Simulation summary

We ran DFT-PBEsol on InAl2P2As (I-4m2) and found that its bulk modulus is 75 GPa.

We ran DFT-PBEsol on PtPdSe4 (P2_1/c) and found that its theoretical band gap is 0.26 eV.

When Hf2MoPt (P4/mmm) is calculated with PET-MAD-S 1.6 (machine-learned potential), the C44 is 59.05 GPa, the νH is 0.343, the polycrystalline longitudinal sound velocity is 3.938 km/s, the polycrystalline transverse sound velocity is 1.923 km/s and the elastic-constant Debye temperature TD is 245.0 K.

When InSbGeS4 (R3m) is calculated with DFT (LDA), the theoretical minimum direct energy gap is 0.866 eV.

We ran DFT (LDA) on Ti2RhPtSi2 (P-6m2) (at the lattice parameters of Ti2RhPtGa2) and found that its density of states N(E) averaged over approximately EF ± 0.2 eV is 0.603 states/eV per atom.

We ran DFT-HSE06 on Cu2SnTe3 (Imm2) (external pressure of 6 GPa) (remark: doubtful) and found that its theoretical band gap is 0.32 eV.

We ran DFT-r2SCAN on RhSn2 (I4/mcm) (+1% biaxial strain in the (001) plane) and found that its density of states N(E) averaged over approximately EF ± 0.2 eV is 0.376 states/eV per atom, its energy relative to the unstrained structure is 2.734 meV per atom and its average in-plane stress (tensile positive) is 2.326 GPa.

We ran DFT-r2SCAN on Cu2HgPbS4 (I-42m) (-1% biaxial strain in the (001) plane) and found that its density of states N(E) averaged over approximately EF ± 0.2 eV is 0.251 states/eV per atom, its energy relative to the unstrained structure is 0.828 meV per atom and its average in-plane stress (tensile positive) is -0.596 GPa.